Simulation summary

Q: What does optPBE-vdW give for the ordered Cd0.5Zn0.5O (100) surface in Pna21 (14.7 Å thick film)?
A: The electron affinity χ is 5.28 eV.